Simulation summary

r²SCAN+rVV10 predicts that CaB3O3(OH)5·H2O in P-1 has a B$_0$ of 41 GPa.